{"formula": "amorphous Fe75B15W10", "xc": "r2SCAN", "remark": "a learned potential made the glass", "density [g/cm^3]": 9.052, "⟨CN⟩": 12.32, "average bond length [Å]": 2.537, "ΔE_form [eV/atom]": 0.126}
{"formula": "amorphous Hf67Zr25Zn8 oxide", "xc": "r2SCAN+rVV10", "remark": "a learned potential made the glass", "density [g/cm^3]": 8.15}